Task: estimate the PBEsol result for the Pt-Pd-Ni compound PtPdNi<sub>2</sub> (C2/m) (-2% [100] uniaxial strain).
Answer: net magnetization 0.51 μ_B/atom

Q: What does PBEsol give for CuGaO<sub>2</sub> (copper gallium oxide) (R3m) (+1% [1-100] uniaxial strain)?
A: The density of electronic states g(E) within roughly 0.2 eV on either side of the Fermi level is 0.353 states/eV per atom, the average band velocity magnitude at E<sub>F</sub> is 1.798 10⁵ m/s, the E<sub>strained</sub> − E<sub>unstrained</sub> is 0.160 meV atom⁻¹ and the σ (uniaxial, tension positive) is 0.685 GPa.

Task: estimate the PBEsol result for CdInGaSe<sub>4</sub> (cadmium indium gallium selenide) (I-4) (-1.5% equibiaxial strain in (110)).
Answer: cell volume per atom 26.5 Å³ per atom

In experiments on SeZn (F-43m), the bulk modulus is 64 GPa.
Task: estimate the r2SCAN result for zinc-blende SeZn (F-43m).
Answer: bulk modulus 66 GPa

Q: What does MACE-MPA-0 (machine-learned potential) give for ordered PbMnP<sub>0.5</sub>As<sub>0.5</sub> (Pmm2) (remark: doubtful: it relaxed to a cell whose proportions differ from the given one's by over 8%)?
A: The E<sub>f</sub> is -0.11 eV/atom.

Q: What does SevenNet-0 (machine-learned potential) give for the Fe-Co-Pt-Ni compound Fe<sub>2</sub>CoPtNi<sub>4</sub> (Pmmm)?
A: The cell volume per atom is 11.7 Å³ per atom.

Task: estimate the PBEsol result for Ti2IrNiSi4 (Pm).
Answer: mean distance d<sub>avg</sub> of the 7 nearest atoms from the Ni site 2.491 Å

When Ga0.5Al0.5Sb (alloy, F-43m) is measured, the Knoop hardness is 335 kgf/mm² (polycrystal).
Task: estimate the PBEsol result for ordered Ga<sub>0.5</sub>Al<sub>0.5</sub>Sb (P3m1).
Answer: stiffness matrix element C33 112.0 GPa, stiffness matrix element C44 23.45 GPa, Poisson's ratio (Voigt–Reuss–Hill average) 0.265, empirically estimated Vickers hardness 4.429 GPa, longitudinal sound speed in the polycrystalline material 4.325 km s⁻¹ and isotropic aggregate V<sub>S</sub> 2.447 km s⁻¹